Simulation summary

Cs$_2$PbGeBr$_6$ [Fm-3m, No. 225]
functional: WC
remark: doubtful: it includes the strain energy of another functional's geometry
ΔE$_f$: -1.32 eV/atom

silicon carbide [P3m1, No. 156]
functional: PW91
remark: doubtful: it includes the strain energy of another functional's geometry
ΔE$_f$: -0.05 eV/atom
experiment: SiC (β, cubic, F-43m): formation enthalpy -65.3 kJ/mol (298 K)

Li4NCl [R-3m], -3% biaxial strain in the (0001) plane
functional: DFT-PBE
average electron effective mass: 0.49 mₑ

CdMnO3 [I4/mcm]
functional: RPBE
remark: doubtful
average electron effective mass: 0.46 mₑ